Calculated properties

Within HSE, K2NiF4-type Rb2MgF4 [I4/mmm] (+2% uniaxial strain along [100]) is found to have a cell volume per atom of 16.7 Å3/atom.